Computed values

## AgLi$_{2}$Sb (Cmcm), substitutional bismuth on the antimony site, 1 in 8
WC results
remark: doubtful: it includes the strain energy of another functional's geometry
substitutional energy: 0.34 eV

## N$_{2}$ScY (C2/m)
PBEsol results
atomic volume: 12.8 Å3/atom

## K6MnO4 (P63mc), neutral Mn vacancy, 44-atom cell
r2SCAN results
total spin magnetic moment of the cell: 13 Bohr magnetons
largest atomic spin magnetic moment: 3.729 Bohr magnetons

## H$_{2}$Sr (Fm$\bar{3}$m), (111) surface, 16.9 Å film
r²SCAN+D4 results
electron affinity (EA): 2.61 eV

## Al$_{4}$CuRh (I422)
PBE results
atomic volume: 15.4 Å3/atom

## ordered W$_{0.5}$Mo$_{0.5}$N (Cmce), neutral molybdenum vacancy, 32-atom cell
PBE results
average outward relaxation of the first-neighbor shell around the defect: -0.006 Å
maximum host-atom displacement: 0.122 Å

## InTe (I4/mcm), Br substituting for Te, under +1% of biaxial strain in the (001) plane, 1 in 16
r2SCAN results
remark: doubtful
substitutional energy: -0.01 eV

## CGaMo$_{2}$ MAX phase (P6$_{3}$/mmc), under +1.2% of biaxial strain in the (0001) plane (on the ordered crystal's own axes)
LDA (VWN) results
electronic density of states near the Fermi level (within about 0.4 eV): 0.584 states/eV per atom

## GeHg$_{4}$Se$_{8}$Ti (C2)
SevenNet-0 (machine-learned potential) results
atomic volume: 28.9 Å3/atom

## AlPt, (110) thin film, about 13 Å thick, with Ga for the outermost Al
PBE+rVV10L results
work function φ: 4.78 eV

## ordered Al$_{0.75}$In$_{0.25}$ (I4/mmm), substitutional lead on the aluminum site (site 2 of 2), 1 in 24
PBE results
remark: doubtful: it includes the strain energy of another functional's geometry
substitutional energy: 0.75 eV

## Ga2Te3 (R-3m), (11-20) surface, 8.1 Å film
PET-OMAD-S (machine-learned potential) results
E$_{surf}$: 0.21 J m⁻²